Q: What does rev-vdW-DF2//r2SCAN+rVV10 give for the reaction P (adatom) + Si (top layer) → P (top layer) + Si (adatom) (an adatom's exchange into the top layer) on clean Si(001)-2×1 with −1.5% in-plane biaxial strain (surface cell area 2.29 nm²) (remark: not checked against measurements)?
A: The reaction energy, E(products) − E(reactants) is -0.08 eV.

Q: What does optB88-vdW//r2SCAN+rVV10 give for the reaction MoCl5 → MoCl4* + Cl* at a full inhibitor layer of trimethylamine (bound by NMe3 → C3H8N* + ½ H2; 3.3 per nm²), less one molecule per cell, on pristine Mo(110) (1.54 nm² surface unit cell) (remark: not checked against measurements; other bonds change too)?
A: The reaction energy before product desorption, relative to the separated reactants is -6.57 eV.

Q: What does RPBE//rev-vdW-DF2 give for the reaction Ru(acac)* + O* → Ru* + CH3C(O)2CHC(CH3)O* on Ru(10-15) (acac: acetylacetonate) (remark: this method puts whole depositions too far uphill)?
A: The ΔE_rxn (species adsorbed separately) is 1.33 eV.

Task: estimate the r2SCAN+rVV10 result for the reaction Ru(C6H6)(chd·H)* + H2 → Ru(chd·H)(H2)* + C6H6 (with further changes of bonds) on methylated amorphous SiO2 (a model of SiOCH), with 2.8 Si-CH3 and 1.4 OH per nm², carrying the product of O-H* + Ru(C6H6)(chd) → O-Ru(C6H6)(chd·H)* (1.45 nm² surface unit cell) (remark: not checked against measurements; one patch of a glass that a learned potential made; other bonds change too; the slab may have a lower form).
Answer: reaction energy before product desorption, relative to the separated reactants 0.66 eV, E(separated products) − E(separated reactants) 1.21 eV and product desorption energy 0.55 eV

Task: estimate the PBE0-D3(BJ) on r2SCAN+rVV10 geometries result for the reaction Ta-O + H2O → Ta-OH + H-O of one molecule with one Ta-O bond in amorphous phase of Ta₂O₅ (3-bond average, typical sites) (remark: the same calculation in r2SCAN+rVV10 missed its lab check on reaction energies; a learned potential made the glass; the search is unsure in glasses with a metal; at some sites the attacked bond doesn't fully break).
Answer: E(product) − E(empty glass) − E(free molecule) 0.21 eV

Task: estimate the r2SCAN+rVV10//rev-vdW-DF2 result for H loss from CH₂CCH* to give CHCCH* and H* on the Si-terminated (101̄1) facet of hexagonal-phase MoSi₂ (remark: not checked against measurements).
Answer: ΔE_rxn (species adsorbed separately) -0.24 eV

Task: estimate the optB88-vdW//r2SCAN+rVV10 result for the reaction N-H* + MoCp2H2 → N-MoH2(C5H5)* + CpH (MoCp2H2 = bis(cyclopentadienyl)dihydridomolybdenum) on a-Si₃N₄ with 4.3 NH₂/nm² and 4.3 NH/nm² (1.16 nm² surface unit cell) (remark: not checked against measurements; its edge-sharing tetrahedra may be unusually reactive; one patch of a glass that a learned potential made; the slab has a lower form).
Answer: reaction energy before product desorption, relative to the separated reactants 0.27 eV, E(separated products) − E(separated reactants) 1.50 eV, E(separated products) − E(separated reactants), with the surface annealed 1.15 eV and product desorption energy 1.24 eV

Task: estimate the optB88-vdW//rev-vdW-DF2 result for the dissociation of adsorbed BC into adsorbed B and C on the Si-terminated (101̄2) surface of NbSi₂ (remark: not checked against measurements).
Answer: ΔE_rxn (species adsorbed separately) 0.39 eV